Simulation summary

Ba3SrCo2Pd2N2 (Fmmm, orthorhombic) by SevenNet-0 (machine-learned potential) (remark: doubtful: the cell and its end members may not have kept one structure) => mixing energy relative to Sr2CoPdN and Ba2CoPdN in the P4/mmm structure 6.475 meV/atom